BeGaPSe in R3m, Si-for-P substitution (Si(P)) by the study of a defect (r2SCAN, against HSE06's band edges) -> ΔE_f of the defect at midgap under optimal growth conditions for its formation 1.07 eV
B₄AsP₃ in P3m1, H in an interstitial position (Hᵢ) by the study of a defect (r2SCAN+rVV10, against HSE06's band edges) -> ΔE_f of the defect at midgap under optimal growth conditions for its formation 2.93 eV
Be₂PoTe in Pna2₁, As-for-Te substitution (As(Te)) by the study of a defect (r2SCAN, against HSE06's band edges) -> ΔE_f of the defect at midgap under optimal growth conditions for its formation -0.40 eV
MgCd2Te3 in Imm2, In on Cd's site by the study of a defect (r2SCAN, against HSE06's band edges, with one trapped carrier's self-interaction removed) -> ΔE_f of the defect at midgap under optimal growth conditions for its formation 0.04 eV
InGaTe₂ in Pnnm, H in an interstitial position (Hᵢ) by the study of a defect (r2SCAN+rVV10, against HSE06's band edges) -> ΔE_f of the defect at midgap under optimal growth conditions for its formation 1.56 eV
SrCa₂CdS₄ in Cmmm, Na-for-Ca substitution (Na(Ca)) by the study of a defect (r2SCAN, against HSE06's band edges, with one trapped carrier's self-interaction removed) -> ΔE_f of the defect at midgap under optimal growth conditions for its formation -0.33 eV
tetradymite-type Sb₂Te₂Se, Zn-for-Sb substitution (Zn(Sb)) by the study of a defect (r2SCAN+rVV10, against HSE06's band edges) -> ΔE_f of the defect at midgap under optimal growth conditions for its formation 0.52 eV
Cu₂ZrSiS₅ in C2, P-for-S substitution (P(S)) by the study of a defect (r2SCAN, against HSE06's band edges) -> ΔE_f of the defect at midgap under optimal growth conditions for its formation 0.91 eV
K₃BiO in Cm, H in an interstitial position (Hᵢ) by the study of a defect (r2SCAN+rVV10, against HSE06's band edges) -> ΔE_f of the defect at midgap under optimal growth conditions for its formation 1.06 eV
BaNb₂O₆ in Pbam, H in an interstitial position (Hᵢ) by the study of a defect (r2SCAN, against HSE06's band edges) -> ΔE_f of the defect at midgap under optimal growth conditions for its formation -0.07 eV
K₃Ca₁₂Bi₄Se₃Br₉ in R32, Na-for-Ca substitution (Na(Ca)) by the study of a defect (r2SCAN, against HSE06's band edges, with one trapped carrier's self-interaction removed) -> ΔE_f of the defect at midgap under optimal growth conditions for its formation 0.08 eV
Cu₂SiTe₃ in Cmc2₁, H in an interstitial position (Hᵢ) by the study of a defect (r2SCAN, against HSE06's band edges) -> ΔE_f of the defect at midgap under optimal growth conditions for its formation 1.18 eV
Mg₃ZnO₄ in I4/mmm, F in an interstitial position (Fᵢ) by the study of a defect (r2SCAN, against HSE06's band edges, with one trapped carrier's self-interaction removed) -> ΔE_f of the defect at midgap under optimal growth conditions for its formation 4.62 eV, mid-gap formation enthalpy ΔH_f of the F interstitial (Δμ_F = 0 relative to the element) 1.29 eV
BaInI₂F in P4/nmm, H in an interstitial position (Hᵢ) by the study of a defect (r2SCAN, against HSE06's band edges) -> ΔE_f of the defect at midgap under optimal growth conditions for its formation 1.38 eV
NiHf3S6 in R3, interstitial H by the study of a defect (r2SCAN, against HSE06's band edges) -> ΔE_f of the defect at midgap under optimal growth conditions for its formation 1.40 eV
Ba₂As₇Br in P2₁/m, H in an interstitial position (Hᵢ) by the study of a defect (r2SCAN, against HSE06's band edges) -> ΔE_f of the defect at midgap under optimal growth conditions for its formation 1.47 eV, formation energy of H_i⁺ at the VBM 0.77 eV